Simulation summary

compound, symmetry, method, density of states within about 0.2 eV of the Fermi level [states/eV per atom], mean Fermi velocity [10⁵ m/s], shear modulus (Hill average) [GPa], Young's modulus (Hill average) [GPa], elastic constant C11 [GPa], elastic constant C12 [GPa]
TaPd2Cu, I4/mmm, HISS, 0.375, 2.989, 79.80, 213.6, 263.4, 211.7